Computed values

With r²SCAN + spin-orbit coupling, we obtain for electrons in La2TeS2 (P-3m1) a Seebeck coefficient at 900 K (doping 1e+18 per cm³) of -664 μV/K, a Seebeck coefficient at 900 K (doping 1e+19 per cm³) of -466 μV/K, a Seebeck coefficient at 900 K (doping 1e+20 per cm³) of -273 μV/K and a Seebeck coefficient at 900 K (doping 1e+21 per cm³) of -115 μV/K.